| Compound | System | Method | Remark | Quadrupole coupling C_Q of ¹⁷O [MHz] | Field-gradient asymmetry η |
|---|---|---|---|---|---|
| amorphous form of InGaZnO4 | O atom (bonded to 2 In and 1 Ga; 3.24 Å from the defect) at interstitial H (charge -1; as a hydroxyl; nearest metals Zn at 2.2 Å, Ga at 2.4 Å, Ga at 2.6 Å, In at 2.7 Å and Ga at 3.1 Å) | DFT (r2SCAN) | such values missed their lab check; a learned potential made the glass; the structure isn't a minimum in HSE06; metals trap two of the electrons, and in HSE06 such forms are almost never as stable as charge +1; includes a lasting rearrangement of the glass | 5.04 | 0.38 |